[r2SCAN] Li3B5O9 in C2: average volume per atom = 12.1 Å3/atom
[r2SCAN] Ba2MnTcO6 in P-3m1: average volume per atom = 13.3 Å3/atom